Computed values

crystal  space group  system  functional  remark  result
Ga1 In1 N2  P3m1, trigonal  neutral In-site vacancy (V_In) (site 2 of 2), 32-atom cell  GGA-PBEsol  doubtful: the moment doesn't fit the electron count, so bands are partly filled on this k-mesh  theoretical HOMO-LUMO energy gap ΔEHL 0.000 eV
Yb  Fm-3m, cubic  neutral interstitial Yb (Yb_i), 27-atom cell  GGA-PBEsol  4f levels left out  theoretical HOMO-LUMO energy gap ΔEHL 0.000 eV
Cd1 Hg1 S1 Se1  R3m, rhombohedral  -  revPBE+D3(BJ)  -  theoretical HOMO-LUMO energy gap ΔEHL 0.000 eV
Al1 As4 Ga3  Amm2, orthorhombic  neutral Al-site vacancy (V_Al), 32-atom cell  LDA  -  theoretical HOMO-LUMO energy gap ΔEHL 0.000 eV
Ge1 Si2  P-3m1, trigonal  Sb substitutional on Ge (Sb_Ge), 1 in 8  GFN1-xTB (tight binding)  -  theoretical HOMO-LUMO energy gap ΔEHL 0.000 eV
Pt1 Si1 Ti1  F-43m, cubic  neutral Ti antisite on the Pt site (Ti_Pt), 24-atom cell  r²SCAN  -  theoretical HOMO-LUMO energy gap ΔEHL 0.000 eV
Ge1 O4 Si1  P2_1, monoclinic  neutral Si-site vacancy (V_Si), 24-atom cell  HSE06@PBE  -  theoretical HOMO-LUMO energy gap ΔEHL 2.443 eV; total spin moment ms of the cell 4 μ_B; maximum local spin moment 0.592 μ_B
As12 Ga9 Ge1 In2  P3m1, trigonal  middle pair  revPBE+D3(BJ)  -  theoretical HOMO-LUMO energy gap ΔEHL 0.000 eV